{"formula": "adsorbate-free Mo (110) facet", "case": "C atom (bonded to 3 H and C) of intact adsorbed Si(nPr)Cl3, coverage 0.89 per nm²", "xc": "RPBE ΔSCF on r²SCAN+rVV10 geometries", "remark": "its lab check passed, but had no case like this; at best metastable, as a reacted form is lower", "BE(C 1s) relative to the Fermi edge with single-line experimental calibration [eV]": 284.88}
{"formula": "fluorinated wz-ZnO(10-10), 11.9 F nm⁻²", "case": "reaction Zn* + F* + Ga(NMe2)3(g) → Zn(NMe2)* + GaF(NMe2)2(g) at a top Zn atom (originally bonded to 4 F and 1 O), 1.34 nm² cell", "xc": "r²SCAN+rVV10", "remark": "not checked against measurements; the surface is metastable, as it has a lower form", "reaction energy for uptake of the ligand [eV]": -0.80}
{"formula": "hydroxylated α-Al2O3 substrate, (0001) face, bridging OH site density 15.3 nm⁻²", "case": "reaction O-H* + SiH3(NSi2H6) → O-SiH3* + disilazane (first ligand exchange), 1.37 nm² cell", "xc": "r²SCAN+rVV10", "Si-O bond length of the newly formed bond in the product [Å]": 1.62}
{"formula": "gas-phase formation of SiBr3Cl and SiH2BrCl from SiBr4 and SiH2Cl2 via ligand exchange", "xc": "r²SCAN-D4//ωB97X-D3(BJ)", "remark": "not checked against measurements", "enthalpy change of the reaction at 298 K [kJ/mol]": -0.9}
{"formula": "amorphous In-Ga-Zn oxide (In:Ga:Zn = 3:2:1)", "case": "In atom (neighbours O at 2.04, 2.06, 2.11, 2.22 and 2.36 Å; nearest metal Ga at 3.17 Å; 2.56 Å from the defect) at an O vacancy (charge +1; the missing O was bonded to 1 In, 1 Ga and 1 Zn; nearest metals Ga at 1.9 Å, Zn at 2.5 Å, In at 2.6 Å, In at 3.1 Å and Ga at 3.4 Å)", "xc": "DFT (r2SCAN)", "remark": "not checked against measurements; a learned potential made the glass; it may ionize in a larger cell; this method's Ga and In couplings were 30 to 70% too small in two measured radicals; the isotropic part lacks core polarization; this form is never the stable one in HSE06", "¹¹⁵In Fermi contact hyperfine coupling [MHz]": 114, "principal hyperfine parameter Aii of ¹¹⁵In (smallest in magnitude) [MHz]": 112, "¹¹⁵In A-tensor principal value (middle by absolute value) [MHz]": 112, "¹¹⁵In hyperfine interaction along the principal axis of strongest coupling [MHz]": 118}
{"formula": "gaseous Al(PH3)", "case": "name: (phosphine)aluminium", "xc": "ωB97M-V//ωB97X-D3(BJ)", "Al 3p character of the orbital vacated on vertical ionization [%]": 74, "H 1s character of the orbital vacated on vertical ionization [%]": 10, "P 3p character of the orbital vacated on vertical ionization [%]": 7, "ionized-orbital character not attributable to occupied free-atom shells (vertical ionization) [%]": 10, "r_rms of the orbital vacated on vertical ionisation [Å]": 2.1}
{"formula": "a-In–Ga–Zn–O with cation ratio In:Ga:Zn = 5:1:6", "case": "In atom (bonded to 5 O; 3.66 Å from the defect) at an O vacancy (charge +2; the missing O was bonded to 2 In and 2 Zn; nearest metals In at 2.5 Å, Zn at 2.6 Å, Zn at 2.6 Å, Zn at 2.6 Å and In at 2.7 Å)", "xc": "DFT (r2SCAN)", "remark": "not checked against measurements; a learned potential made the glass; without the cell's charged background, about 0.2 eV higher per unit of positive charge; with the core hole its sign may differ", "initial-state In 1s core-level binding energy shift relative to the In average in the defect-free film [eV]": 0.05, "initial-state chemical shift of the In 1s XPS binding energy from the same atom's defect-free value [eV]": 0.07}
{"formula": "the gas-phase dissociation Mg(OH)(OiPr) → Mg(OiPr) + OH", "xc": "CCSD(T)//ωB97X-D3(BJ)", "remark": "not checked against measurements", "bond dissociation energy D_0 [eV]": 4.70}
{"formula": "gaseous FeOCl", "case": "name: chlorooxoiron", "xc": "CCSD(T)//ωB97X-D3(BJ)", "remark": "not checked against measurements; a ground state's spin is unsure; spin-contaminated", "adiabatic ionization potential [eV]": 10.38}
{"formula": "gas-phase reaction Ni(EtCp)2 + H2 → Ni(EtCp)H + EtCpH", "xc": "PBE0-D3(BJ)", "remark": "not checked against measurements; the saddle lies below the separated products; oxidative addition wasn't searched", "ΔH‡ (298 K), one step, relative to separated reactants [kJ/mol]": 133.8, "entropy of the transition state relative to the separated reactants at 298 K and 1 bar, single step [J/(mol K)]": -115}
{"formula": "N_O in amorphous Ga-Zn oxide (Ga:Zn = 5:1)", "case": "at an O site originally bonded to Ga at 1.82 Å, Ga at 1.84 Å, Ga at 1.95 Å", "xc": "HSE06 (relaxed in HSE06)", "remark": "a learned potential made the glass; not checked against measurements, and a related check on crystals missed; one site in one model; may include the glass's own relaxation; includes a lasting rearrangement of the glass", "(+1/0) CTL below the CBM [eV]": 0.38, "(+1/-1) CTL above the VBM [eV]": 2.60, "(+1/0) CTL above the VBM [eV]": 3.02}
{"formula": "tetragonal (P42/nmc) phase of ZrO2 doped with Mn on 9.38% of cation sites, with 4.69% of the O sites vacant for charge compensation", "case": "stress-free, one quasi-random Zr29Mn3O61 cell", "xc": "r²SCAN+rVV10", "remark": "not checked against measurements; an electronic state is unsure", "shortest edge length of the pseudo-cubic unit cell [Å]": 5.081, "intermediate pseudocubic lattice parameter [Å]": 5.083, "longest pseudocubic lattice constant [Å]": 5.144}
{"formula": "one Mo atom on free-standing monolayer 1H-MoTe2 with one Mo vacancy", "xc": "r²SCAN+rVV10", "remark": "this method missed its lab check", "Eb at the lowest-energy site, relative to the free atom (positive = bound) [eV]": 9.87, "energy at the penetration transition state, referenced to the free atom [eV]": -2.88, "energy relative to bulk Mo at its deepest site [eV]": -3.88, "saddle-point energy for Mo permeation through the sheet, relative to bulk Mo [eV]": 3.11, "energy of the most strongly bound site measured from the adatom state on the pristine sheet [eV]": -8.83, "energy at the through-sheet saddle point with respect to an adatom on the defect-free sheet [eV]": -1.84}
{"formula": "CH3C(O)CHC(CH2)O* → CH3CCHC(CH2)O* + O* on Ni/Si-terminated NiSi(111)", "xc": "rev-vdW-DF2", "remark": "not checked against measurements", "ΔE_rxn (species adsorbed separately) [eV]": -0.69}
{"formula": "polar orthorhombic (Pca21) HfO2 with W on 6.25% of the cation sites and compensating vacancies on 3.12% of the cation sites", "case": "stress-free, one quasi-random Hf29W2O64 cell, uniform polarization reversal with oxygen crossing the cation planes, through Pbcm", "xc": "DFT (r2SCAN)", "remark": "not checked against measurements", "switching barrier Eb [meV per formula unit]": 168.0, "E_reversed − E_initial (dopants fixed in place) [meV per formula unit]": 2.5, "spontaneous polarization Ps (half the switched charge along c) [μC/cm²]": 70.3}
{"formula": "amorphous Ga2O3", "case": "O atom (bonded to 3 Ga at 1.83 to 1.91 Å) (the higher in coupling of 2 such), defect-free, quenched sample 2", "xc": "r²SCAN with semicore states", "remark": "such values missed their lab check; a learned potential made the glass", "¹⁷O C_Q [MHz]": 6.22}
{"formula": "gas-phase formation of RuHF4 and SiH3SiH2F from RuF5 and Si2H6 via ligand exchange", "xc": "transition-state theory with Eckart tunneling on PW6B95-D3(BJ)//ωB97X-D3(BJ)", "remark": "not checked against measurements; in ωB97M-V at 300 °C it's limited by collisions, so only an upper bound; overstated, as the saddle lies below the reactants", "base-10 logarithm of the limiting high-pressure rate constant k∞ in cm³ molecule⁻¹ s⁻¹ at 100 °C": -9.5, "base-10 logarithm of the limiting high-pressure rate constant k∞ in cm³ molecule⁻¹ s⁻¹ at 200 °C": -9.5, "base-10 logarithm of the limiting high-pressure rate constant k∞ in cm³ molecule⁻¹ s⁻¹ at 300 °C": -9.6, "base-10 logarithm of the limiting high-pressure rate constant k∞ in cm³ molecule⁻¹ s⁻¹ at 400 °C": -10.0}
{"formula": "bare, unpassivated (110) RuAl", "case": "Ti atom (bonded to 4 N, and to Al of the surface) of intact adsorbed Ti(NMe2)4, coverage 1.00 per nm²", "xc": "r²SCAN on r²SCAN+rVV10 geometries", "Ti Bader charge (ground state) [e]": 1.93, "final-state partial charge on Ti from Bader analysis, including the charge of the core hole [e]": 1.57, "gain in QTAIM electron population of the adsorbate due to the core hole (exaggerates the charge transfer)": 1.01}
{"formula": "SiH3I* → SiH3* + I* on Si/Ti-terminated Ti5Si3(0001)", "xc": "harmonic transition-state theory on rev-vdW-DF2", "remark": "this method missed its lab check on barriers; the program warned about an electronic state; it probably has a faster way to split", "log10 of the site-normalized backward rate constant in s⁻¹ at unit coverages, 300 °C": -4.8, "base-10 logarithm of the reactive sticking coefficient at 300 °C": 0.0}
{"formula": "antipolar Pbca phase of ZrO2 with Yb substituted on 12.5% of the cation sites and 3.12% of the O sites vacant for charge compensation", "case": "stress-free, one quasi-random Zr28Yb4O62 cell", "xc": "r²SCAN+rVV10", "remark": "not checked against measurements", "shortest edge length of the pseudo-cubic unit cell [Å]": 5.083, "intermediate pseudocubic lattice parameter [Å]": 5.127, "longest pseudocubic lattice constant [Å]": 5.253}
{"formula": "N on O's site in amorphous InGaZnO4 of low density (5.24 g/cm³)", "case": "charge 0, with N bonded to Ga at 1.88 Å, Zn at 1.90 Å, In at 2.16 Å", "xc": "DFT (r2SCAN)", "remark": "a learned potential made the glass", "AIM charge q(N) of that atom [e]": -1.16}
{"formula": "Q³ α-cristobalite SiO2(101) surface (4.9 SiOH nm⁻²)", "case": "band of the Si-O stretch of OH bonded to Si (mixed with the bend of OH bonded to Si; motion of the slab's own bonds; 4 modes per cell) at the reacting site before the step O-H* + Hf(NEtMe)4 → O-Hf(NEtMe)3* + HNEtMe, 1.6 nm² cell", "xc": "r²SCAN+rVV10", "remark": "such values missed their lab check in r2SCAN+rVV10", "min. harmonic freq. in the band [1/cm]": 891, "upper end of the band's harmonic frequency range [1/cm]": 952}
{"formula": "monoclinic hafnium zirconium oxide (HfZrO4)", "sg": "Pc", "case": "Si incorporated on the Hf sublattice, polar orthorhombic phase, Hf and Zr in alternate (001) planes, charge -1, spin 1/2, about C1 symmetry, nucleus: Zr with 7 O at 2.09 to 2.29 Å, 3.34 Å from the atom with the most spin", "xc": "r²SCAN on HSE06 geometries", "⁹¹Zr quadrupole coupling constant CQ [MHz]": 19.5, "local spin population from Voronoi analysis [electrons]": 0.005}
{"formula": "reaction CHClI(g) → CHCl(g) + I(g)", "xc": "PBE0-D3(BJ)//ωB97X-D3(BJ)", "remark": "not checked against measurements; a ground state's spin is unsure", "bond dissociation energy D_0 [eV]": 2.66}
{"formula": "isolated neutral B–K atom pair", "case": "lowest electronic state found, head-on collision, by centre-of-mass energy", "xc": "scalar-relativistic r²SCAN", "remark": "not checked against measurements", "closest-approach distance at 1 eV [Å]": 1.801, "closest-approach distance at 3 eV [Å]": 1.579, "closest-approach distance at 10 eV [Å]": 1.249, "closest-approach distance at 30 eV [Å]": 0.988, "closest-approach distance at 100 eV [Å]": 0.731, "closest-approach distance at 300 eV [Å]": 0.4898}
{"formula": "interstitial C at the asymmetric 52.2° grain boundary (3 -4 0)/(2 -11 10) (Σ75) in fcc Cu", "case": "site ranked 37 of 70 from the most stable by a learned potential, 1.04 solute atoms per nm²", "xc": "LAK + Landauer transport", "remark": "the same calculation in r2SCAN missed its lab check on pure metals' clean boundaries; may depend on the cell's size; may not be converged", "excess specific resistance relative to the clean boundary [fΩ m²]": 0.085, "Sharvin-corrected specific resistance [fΩ m²]": 0.287, "mean electron reflection probability [%]": 25.1, "area-normalized Landauer conductance [×10¹⁵ S/m²]": 0.8740}
{"formula": "amorphous Ga-Zn mixed oxide with a molar Ga-to-Zn ratio of 2:1", "case": "H atom (neighbours Ga at 1.68 Å (which has 4 O), Ga at 1.68 Å (4 O); nearest O at 2.39 and 2.55 Å) at an O vacancy holding one H (charge 0; as H on metal; the missing O was bonded to 3 Ga; nearest metals Ga at 1.5 Å, Ga at 2.0 Å, Ga at 2.7 Å, Zn at 2.8 Å and Zn at 3.4 Å)", "xc": "DFT (r2SCAN)", "remark": "not checked against measurements; a learned potential made the glass; this form is never the stable one in HSE06", "¹H isotropic hyperfine coupling constant [MHz]": 7.7, "smallest-magnitude principal value of the ¹H hyperfine tensor [MHz]": 6.2, "second-strongest principal hyperfine coupling to the hydrogen-1 nucleus [MHz]": 6.9, "principal hyperfine parameter Aii of ¹H (largest in magnitude) [MHz]": 10.1}
{"formula": "Co(0001) (clean surface)", "case": "ordered monolayer of the amine C8H19N (R-NH2 → RNH2*, R = octyl), 5.44 molecules per nm², 2 per cell", "xc": "optB88-vdW on rev-vdW-DF2 geometries", "remark": "not checked against measurements; uncertain by about 0.2 μB", "spin moment of the ferromagnetic slab after coating minus that before [μB per molecule]": -0.2}
{"formula": "theta-TaN", "sg": "P-6m2", "case": "P on Ta's site", "xc": "DFT (r2SCAN)", "remark": "not checked against measurements", "V_rel [Å³]": 0.8, "local magnetic moment on the solute atom [μB]": 0.0, "change in total magnetic moment due to the defect [μB]": 0.3, "biaxial strain coefficient of the formation energy, (001) plane, tensile strain positive [meV/%]": -38, "strain derivative of the defect formation energy for uniaxial stress along [100] (tensile strain positive), minimum over defect orientations [meV/%]": -17, "highest slope of formation energy vs. tensile strain among defect orientations, uniaxial stress along [100] [meV/%]": -6}
{"formula": "pristine (100) surface of TiN", "case": "reaction Ru(chd)(CO)3 → C9H7O3Ru* + H* (by C-H scission, on the surface's metal atoms; Ru(chd)(CO)3 = tricarbonyl(1,3-cyclohexadiene)ruthenium) at a full inhibitor layer of pyridine (bound by pyridine → C5H4N* + ½ H2; 4.5 per nm²), 1.78 nm² cell", "xc": "r²SCAN+rVV10", "remark": "not checked against measurements; from a constrained structure, not a true saddle", "saddle-point energy relative to the isolated reactants [eV]": 3.10, "change in transition-state energy due to the inhibitor (inhibited − uninhibited, most favorable site on each) [eV]": 3.45}
{"formula": "bixbyite In2O3", "sg": "Ia-3", "case": "F incorporated on the O sublattice paired with N incorporated on the O sublattice, charge 0, C1 symmetry, local vibrational mode: the only one", "xc": "PBEsol at r²SCAN's lattice", "remark": "its lab check passed, but had no case like this", "wave number within the harmonic approximation [1/cm]": 653}
{"formula": "hexagonal zirconium boride (ZrB2)", "sg": "P6/mmm", "case": "Ru_i diffusion", "xc": "DFT (r2SCAN)", "QTAIM (Bader) net atomic charge of Ru at the saddle point [e]": -0.67, "magnetic moment of Ru at the transition state [μB]": 0.0, "transition-state relaxation volume [Å³]": 24.8, "minimum Ru-B distance at the transition state [Å]": 2.04, "minimum Ru-Zr distance at the transition state [Å]": 2.09}